DFT results

r2SCAN+D3(BJ)-ATM run on Cu3ScAl2Se6 (C2) finished: formation energy per atom = -0.8 eV/atom